Calculated properties

formula & symmetry & case & theory & lowest ω_opt(Γ) (< 0 if imaginary) [1/cm] \\
\hline
Al3NPAs & P3m1 & +2% biaxial strain in the (0001) plane, other dimensions held & PBEsol & 78.79 \\